First-principles data

Compound & Space group & Functional & Remark & Result \\
\hline
La₁₀Ge₃As₃ & P-62m & HSE06 & - & average DOS within approximately ±0.4 eV of the Fermi level 0.746 states/eV per atom \\
GeCr₂VSe₄S₂ & P1 & r2SCAN & doubtful: it includes the strain energy of another functional's geometry & mixing energy relative to GeCr₂VSe₆ and GeCr₂VS₆ in the R3 structure 15.39 meV per atom \\